{"compound": "hexagonal intermetallic KSn2", "space_group": "P63/mmc", "method": "DFT (r2SCAN)", "ħω_p (r²SCAN) [eV]": 5.11, "line resistivity at 8 nm linewidth and 300 K (square cross-section, r2SCAN) [micro-ohm cm]": 54.1, "resistivity due to phonon scattering at 77 K, calculated with Ziman's formula [micro-ohm cm]": 9.47, "Drude relaxation time at 300 K (r2SCAN) [fs]": 4.5, "r2SCAN relative temperature coefficient of the electron-phonon resistivity, d(ln ρ)/dT, at 300 K [% per K]": 0.340, "r2SCAN electrical resistivity anisotropy ratio (max/min)": 1.17}
{"compound": "K2MnV4O12", "space_group": "P21/c", "method": "r²SCAN+U", "formation energy per atom [eV atom⁻¹]": -2.4}